Calculated properties

PBEsol gives Cs4H3Br (No. 47) an incompressibility of 11 GPa.
PET-MAD-S 1.6 (machine-learned potential) predicts that GaAlPdBa (No. 160) has an incompressibility of 59 GPa.
PBEsol gives TeSeO4 (C2221) an incompressibility of 35 GPa.
SevenNet-0 (machine-learned potential) predicts that In2Sr3O5Se (No. 123) has an incompressibility of 71 GPa.